{"formula": "substitutional W on the Al sublattice at the Σ7 (321)/[-111] STGB in CsCl-type NiAl", "case": "energetically preferred site, 0.92 nm² of boundary area per solute atom", "xc": "DFT (r2SCAN)", "distance from the W solute to the nearest Ni atom [angstrom]": 2.46, "distance from the W solute to the nearest Al atom [angstrom]": 2.70, "Bader charge of the W solute [e]": 0.35, "Voronoi volume of the W solute [Å3]": 13.5}